DFT results

| Formula | Symmetry | Method | Result | expt. |
|---|---|---|---|---|
| lithium bromosodalite (Li4Al3Si3O12Br) | - | r2SCAN | clamped-ion dielectric permittivity ε(∞) 2.43 | - |
| trigonal C6 N6 Os1 Th1 | P312 | r2SCAN | clamped-ion dielectric permittivity ε(∞) 3.41 | - |
| orthorhombic Bi3 La1 S6 | Pmc21 | r2SCAN | clamped-ion dielectric permittivity ε(∞) 10.12 | - |
| tetragonal lithium fluoride | P42/mnm | r2SCAN | clamped-ion dielectric permittivity ε(∞) 1.80; lowest zone-center optical phonon frequency 75 1/cm; ω_max(Γ) with LO–TO splitting 713 1/cm | LiF (cubic, Fm-3m): electronic permittivity 1.9 |
| dolomite-type BaSn(BO3)2 | - | r2SCAN | clamped-ion dielectric permittivity ε(∞) 3.04; lowest zone-center optical phonon frequency 94 1/cm; ω_max(Γ) with LO–TO splitting 1383 1/cm | - |
| orthorhombic Cu1 Ga1 P4 Si2 | Pmn21 | r2SCAN | clamped-ion dielectric permittivity ε(∞) 10.97; lowest zone-center optical phonon frequency 80 1/cm; ω_max(Γ) with LO–TO splitting 525 1/cm | - |
| triclinic Al1 K1 O6 Si2 | P1 | r2SCAN | clamped-ion dielectric permittivity ε(∞) 2.23; frequency of the lowest-lying optical mode 52 1/cm; ω_max(Γ) with LO–TO splitting 1175 1/cm; reciprocal effective permittivity for polarons (1/ε∞ − 1/ε0) 0.259 | Al1 K1 O6 Si2 (leucite, I41/a): electronic permittivity 2.27 (above 10^12 Hz) |
| monoclinic tetrapotassium orthosilicate | P21/c | r2SCAN | clamped-ion dielectric permittivity ε(∞) 2.49; frequency of the lowest-lying optical mode 40 1/cm; ω_max(Γ) with LO–TO splitting 919 1/cm; frequency ω for in-phase motion of potassium and its periodic copies 149 1/cm | - |
| cubic B2 Ca3 N4 | Pm-3m | r2SCAN | clamped-ion dielectric permittivity ε(∞) 4.06; frequency of the lowest-lying optical mode -104 1/cm; ω_max(Γ) with LO–TO splitting 1828 1/cm | - |
| orthorhombic C6 N6 Os1 Zn2 | Immm | r2SCAN | clamped-ion dielectric permittivity ε(∞) 2.62 | - |
| galena (lead sulphide) | - | r2SCAN | clamped-ion dielectric permittivity ε(∞) 14.35 | electronic permittivity 17.2 (cubic) |
| hexagonal thallium(I) orthoborate | P63/m | r2SCAN | clamped-ion dielectric permittivity ε(∞) 5.78 | - |
| monoclinic potassium nitrite | Cm | r2SCAN | clamped-ion dielectric permittivity ε(∞) 2.05; lowest zone-center optical phonon frequency 87 1/cm; ω_max(Γ) with LO–TO splitting 1361 1/cm; mean polar phonon frequency 134 1/cm | - |
| orthorhombic lead aluminate | Ama2 | r2SCAN | clamped-ion dielectric permittivity ε(∞) 3.55; lowest zone-center optical phonon frequency 33 1/cm; ω_max(Γ) with LO–TO splitting 908 1/cm | - |
| Li2SrTa2O7 | I4/mmm | r2SCAN | clamped-ion dielectric permittivity ε(∞) 4.24; frequency of the lowest-lying optical mode 72 1/cm; ω_max(Γ) with LO–TO splitting 838 1/cm | - |
| rhombohedral Bi2 Pb1 S4 | R-3m | r2SCAN | clamped-ion dielectric permittivity ε(∞) 11.26; frequency of the lowest-lying optical mode 28 1/cm; ω_max(Γ) with LO–TO splitting 256 1/cm | - |
| tetragonal Cl4 Pd1 Tl2 | P4/mmm | r2SCAN | clamped-ion dielectric permittivity ε(∞) 3.81 | - |
| orthorhombic As1 Au1 Na2 | Cmcm | r2SCAN | clamped-ion dielectric permittivity ε(∞) 12.34; lowest zone-center optical phonon frequency 48 1/cm; ω_max(Γ) with LO–TO splitting 247 1/cm | - |
| tetragonal rubidium tribromide | P4/mmm | r2SCAN | clamped-ion dielectric permittivity ε(∞) 4.71 | - |
| chalcopyrite InGaP2 | I-42d | r2SCAN | clamped-ion dielectric permittivity ε(∞) 9.56 | - |
| hexagonal Ba1 Na1 P1 | P-62m | r2SCAN | clamped-ion dielectric permittivity ε(∞) 7.29; lowest zone-center optical phonon frequency 67 1/cm; ω_max(Γ) with LO–TO splitting 258 1/cm; mean polar phonon frequency 153 1/cm | - |
| trigonal Ba3 Ga3 Ge2 O14 Ta1 | P321 | r2SCAN | clamped-ion dielectric permittivity ε(∞) 3.44; lowest zone-center optical phonon frequency 79 1/cm; ω_max(Γ) with LO–TO splitting 830 1/cm; mean polar phonon frequency 150 1/cm | - |
| hexagonal Cl5 Rb1 | P63/mmc | r2SCAN | clamped-ion dielectric permittivity ε(∞) 3.98 | - |
| monoclinic rubidium hexatitanate | C2/m | HSE06 | clamped-ion dielectric permittivity ε(∞) 3.40; lowest zone-center optical phonon frequency 42 1/cm; ω_max(Γ) with LO–TO splitting 997 1/cm | - |